Computed values

Calculations on tetragonal KLiTe (No. 129) (-1.5% biaxial strain in the (001) plane) with WC (remark: doubtful) yield a directionally averaged hole effective mass (harmonic mean) of 0.604 m_0.
With DFT-LDA, we obtain for orthorhombic Al3Ga3NP5 (No. 25) a directionally averaged hole effective mass (harmonic mean) of 0.298 m_0.
Calculations on hexagonal Al2SSe (No. 187) with DFT-LDA yield a directionally averaged hole effective mass (harmonic mean) of 0.475 m_0.
With PBE+D3, we obtain for trigonal BiO6SbSr (No. 149) (at 10 GPa) (remark: doubtful) a directionally averaged hole effective mass (harmonic mean) of 2.999 m_0.
Calculations on SnGe3S4 (Pm) with DFT-LDA yield a directionally averaged hole effective mass (harmonic mean) of 0.422 m_0.
With DFT (PBEsol), we obtain for orthorhombic HfO6Sr2Ti (No. 38) (+1% biaxial strain in the (001) plane) (remark: doubtful) a directionally averaged hole effective mass (harmonic mean) of 1.345 m_0.
Calculations on rhombohedral Ga2InO6Sc (No. 146) with DFT (PBEsol) (remark: doubtful) yield a directionally averaged hole effective mass (harmonic mean) of 2.057 m_0.
Calculations on AlB3P4 (Pmm2) with rev-vdW-DF2 (remark: doubtful) yield a directionally averaged hole effective mass (harmonic mean) of 0.469 m_0.
With DFT (PBE), we obtain for monoclinic H2Na2OS (No. 6) (remark: doubtful) a directionally averaged hole effective mass (harmonic mean) of 1.281 m_0.
With optB88-vdW, we obtain for 24R-silicon carbide (+3% biaxial strain in the (0001) plane) a directionally averaged hole effective mass (harmonic mean) of 0.530 m_0. Measurements on unstrained SiC (phase not stated) find a hole mass of 1 m_e (mean value).
Calculations on orthorhombic BeKN (No. 64) with DFT (PBEsol) (remark: doubtful) yield a directionally averaged hole effective mass (harmonic mean) of 1.144 m_0.
With mBJ, we obtain for cubic ClO4Rb (No. 216) (-1.2% biaxial strain in the (001) plane) (remark: doubtful) a directionally averaged hole effective mass (harmonic mean) of 5.115 m_0.
Calculations on orthorhombic lead zirconate (No. 38) (-3% biaxial strain in the (001) plane, other dimensions held) with DFT (PBE) yield a directionally averaged hole effective mass (harmonic mean) of 0.547 m_0 and an average of the two in-plane principal stresses (tension taken as positive) of -10.91 GPa.
Calculations on NaNbO3 (R3c) (+0.75% uniaxial strain along [0001]) with optB86b-vdW (remark: doubtful) yield a directionally averaged hole effective mass (harmonic mean) of 2.833 m_0.
With DFT (PBEsol), we obtain for monoclinic Li2NbO6Ta (No. 5) (+1% biaxial strain in the (100) plane) (remark: doubtful) a directionally averaged hole effective mass (harmonic mean) of 1.468 m_0.
Calculations on orthorhombic CuIInP (No. 24) with revPBE (remark: doubtful: the differences between the cells may be largely numerical noise or rounding) yield a directionally averaged hole effective mass (harmonic mean) of 0.228 m_0.
Calculations on rhombohedral Al2LaO6Sc (No. 155) with LAK yield a directionally averaged hole effective mass (harmonic mean) of 1.058 m_0.
Calculations on cubic LaAlO3 (Pm-3m) (-3% uniaxial strain along [110]) with PBE+D3(BJ) (remark: doubtful) yield a directionally averaged hole effective mass (harmonic mean) of 0.862 m_0.
Calculations on rhombohedral AuC2N2Na (No. 148) with r²SCAN+rVV10 (remark: doubtful) yield a directionally averaged hole effective mass (harmonic mean) of 0.359 m_0.
With DFT-LDA, we obtain for a sheet of Hf2S2Se4Zr (+0.75% uniaxial strain in its plane, at right angles to a shortest lattice vector) a directionally averaged hole effective mass (harmonic mean) of 0.193 m_0.
With PBE+D3(BJ), we obtain for HfSnCl8 (P2) (-4.5% uniaxial strain along [100], other dimensions held) (remark: doubtful) a directionally averaged hole effective mass (harmonic mean) of 1.623 m_0.
With PW91, we obtain for trigonal Hf2O6Zr (No. 164) a directionally averaged hole effective mass (harmonic mean) of 0.720 m_0.
With DFT (PBE), we obtain for cubic perovskite CaHfO3 (Pm-3m) (at 4 GPa) (remark: doubtful) a directionally averaged hole effective mass (harmonic mean) of 1.290 m_0.
With DFT-LDA, we obtain for rhombohedral AlInO3 (No. 155) (remark: doubtful) a directionally averaged hole effective mass (harmonic mean) of 1.849 m_0.
With rev-vdW-DF2, we obtain for PbGeO2 (P4mm) a directionally averaged hole effective mass (harmonic mean) of 1.267 m_0, a Voigt–Reuss–Hill shear modulus of 19.59 GPa, an E_VRH of 50.92 GPa, a C11 of 86.59 GPa and a C12 of 82.36 GPa.
With MS2, we obtain for trigonal AlAs2Ga (No. 156) a directionally averaged hole effective mass (harmonic mean) of 0.207 m_0.
With PBEsol+D3(BJ), we obtain for rhombohedral AlAsO3 (No. 160) a directionally averaged hole effective mass (harmonic mean) of 1.341 m_0, a Voigt–Reuss–Hill shear modulus of 61.62 GPa, an E_VRH of 157.8 GPa, a C11 of 276.3 GPa and a C12 of 116.6 GPa.
Calculations on rhombohedral CsF2Na (No. 166) (+1.5% biaxial strain in the (0001) plane) with r2SCAN meta-GGA (remark: doubtful) yield a directionally averaged hole effective mass (harmonic mean) of 2.928 m_0.
Calculations on trigonal CdMg3Te6Zn2 (No. 156) with r2SCAN meta-GGA yield a directionally averaged hole effective mass (harmonic mean) of 0.399 m_0.
With rev-vdW-DF2, we obtain for orthorhombic Mg2Pb3S4Se (No. 44) a directionally averaged hole effective mass (harmonic mean) of 0.392 m_0.
Calculations on trigonal AlBN2 (No. 164) (at 2 GPa) with PBE+D3(BJ) yield a directionally averaged hole effective mass (harmonic mean) of 2.590 m_0.
Calculations on tetragonal O6Pb2SnZr (No. 123) with WC (remark: doubtful) yield a directionally averaged hole effective mass (harmonic mean) of 1.661 m_0.